With r²SCAN, we obtain for the (110) surface of ZrAlMoN3 (I4mm) (4.3 Å film) a surface energy per unit area of 1.3 J m⁻².